First-principles data

compound & case & method & remark & initial-state Ga 1s core-level shift (CLS) from the mean Ga binding energy in the defect-free film [eV] & initial-state Ga 1s core-level shift (CLS) from the same atom's binding energy in the pristine structure [eV] \\
\hline
amorphous InGaZnO$_{4}$ quenched at 270 K/ps & Ga atom (bonded to 4 O; 3.08 Å from the defect) at interstitial H (charge +1; as a hydroxyl; nearest metals Zn at 2.3 Å, In at 2.5 Å, Zn at 2.8 Å, In at 2.9 Å and Zn at 3.1 Å) & r2SCAN meta-GGA & not checked against measurements; a learned potential made the glass; without the cell's charged background, about 0.2 eV higher per unit of positive charge; with the core hole its sign may differ & -0.07 & 0.12 \\